Simulation summary

Ga₅C₃N [P6₃mc, #186]
functional: PET-MAD-S 1.6 (machine-learned potential)
C44: 89.10 GPa
Voigt-Reuss-Hill Poisson ratio ν_VRH: 0.231
longitudinal sound velocity vl (polycrystalline): 6.835 km s⁻¹
aggregate shear-wave velocity VS: 4.043 km s⁻¹
Debye temperature ΘD from the average sound velocity: 579.2 K

BaNiIn [P6̄m2, #187]
functional: PBEsol
C44: 10.51 GPa
direction-averaged Drude plasma frequency: 4.098 eV
Drude ħω_p (ab-plane component): 4.426 eV
intraband plasma frequency ωp (E ∥ c): 3.346 eV
mean ρ0 × λ over crystal directions: 15.64 10⁻¹⁶ Ω m²
basal-plane resistivity scaling figure of merit (ρ0λ): 14.64 10⁻¹⁶ Ω m²

Cu₈Ag [I4/mmm, #139]
functional: GFN1-xTB (tight binding)
C44: 25.88 GPa
Voigt-Reuss-Hill Poisson ratio ν_VRH: 0.381
longitudinal sound velocity vl (polycrystalline): 3.701 km s⁻¹
aggregate shear-wave velocity VS: 1.625 km s⁻¹
Debye temperature ΘD from the average sound velocity: 224.0 K

Hg₇S₄Se₃ [R3m, #160]
functional: Stillinger-Weber (force field)
C44: 19.50 GPa
Voigt-Reuss-Hill Poisson ratio ν_VRH: 0.341
longitudinal sound velocity vl (polycrystalline): 3.354 km s⁻¹
aggregate shear-wave velocity VS: 1.650 km s⁻¹
Debye temperature ΘD from the average sound velocity: 185.3 K

InGa6As7 [I-4m2]
functional: GFN1-xTB (tight binding)
C44: 31.05 GPa
Voigt-Reuss-Hill Poisson ratio ν_VRH: 0.305
Vickers hardness predicted by an empirical model: 3.951 GPa
longitudinal sound velocity vl (polycrystalline): 4.237 km s⁻¹
aggregate shear-wave velocity VS: 2.245 km s⁻¹
Debye temperature ΘD from the average sound velocity: 258.4 K

Nb₂VZn [P4/mmm, #123]
functional: MACE-MPA-0 (machine-learned potential)
C44: 33.63 GPa
Voigt-Reuss-Hill Poisson ratio ν_VRH: 0.386
longitudinal sound velocity vl (polycrystalline): 4.915 km s⁻¹
aggregate shear-wave velocity VS: 2.119 km s⁻¹
Debye temperature ΘD from the average sound velocity: 283.1 K

InBNP [R3m, #160]
functional: PET-OMAD-S (machine-learned potential)
C44: 42.91 GPa
Voigt-Reuss-Hill Poisson ratio ν_VRH: 0.288
longitudinal sound velocity vl (polycrystalline): 6.484 km s⁻¹
aggregate shear-wave velocity VS: 3.537 km s⁻¹
Debye temperature ΘD from the average sound velocity: 490.4 K

Ni₂AgGa [I4/mmm, #139]
functional: PET-OMat-S (machine-learned potential)
C44: 60.50 GPa
Voigt-Reuss-Hill Poisson ratio ν_VRH: 0.376
longitudinal sound velocity vl (polycrystalline): 4.635 km s⁻¹
aggregate shear-wave velocity VS: 2.068 km s⁻¹
Debye temperature ΘD from the average sound velocity: 293.8 K

In₂GeS [I4̄2d, #122]
functional: PBEsol
C44: 28.77 GPa
highest Γ-point phonon frequency of the simulation cell: 241.7 1/cm
Voigt-Reuss-Hill Poisson ratio ν_VRH: 0.316
longitudinal sound velocity vl (polycrystalline): 3.927 km s⁻¹
aggregate shear-wave velocity VS: 2.035 km s⁻¹
Debye temperature ΘD from the average sound velocity: 224.8 K

La3Au [P4/mmm]
functional: PET-OMat-S (machine-learned potential)
C44: 23.87 GPa
Voigt-Reuss-Hill Poisson ratio ν_VRH: 0.268
longitudinal sound velocity vl (polycrystalline): 2.590 km s⁻¹
aggregate shear-wave velocity VS: 1.459 km s⁻¹
Debye temperature ΘD from the average sound velocity: 152.6 K

Ta₂Rh₂In [I4/mmm, #139]
functional: PET-OMAD-S (machine-learned potential)
C44: 71.72 GPa
Voigt-Reuss-Hill Poisson ratio ν_VRH: 0.364

MgZr₂C [P6₃/mmc, #194]
functional: MACE-MPA-0 (machine-learned potential)
C44: 22.16 GPa
Voigt-Reuss-Hill Poisson ratio ν_VRH: 0.338
longitudinal sound velocity vl (polycrystalline): 4.807 km s⁻¹
aggregate shear-wave velocity VS: 2.379 km s⁻¹
Debye temperature ΘD from the average sound velocity: 298.4 K